- a-In-Zn-O (cation ratio In:Zn = 5:1), O atom (bonded to 2 In and 1 Zn at 1.92 to 2.09 Å), pristine structure from quench run 6: LAK on r2SCAN geometries (remark: such values missed their lab check; a learned potential made the glass) ¹⁷O QCC (C_Q) 4.20 MHz
- the reaction Ru(CH3C(O)CHC(CH2)O)(acac)(CO)2* → Ru(acac)(CO)2* + CH3C(O)CHC(CH2)O* on Al/Ru-terminated RuAl(110), acac: acetylacetonate: harmonic transition-state theory on rev-vdW-DF2 (remark: this method missed its lab check on barriers; the barrier may be far too high, as the path may not begin at the reactant's lowest pose) decadic logarithm of the forward rate coefficient in s⁻¹ at 200 °C 8.2, decadic logarithm of the forward rate coefficient in s⁻¹ at 300 °C 9.3, decadic logarithm of the forward rate coefficient in s⁻¹ at 400 °C 10.2, log10 of the reverse rate constant in s⁻¹ at 300 °C, per site at unit coverages 3.1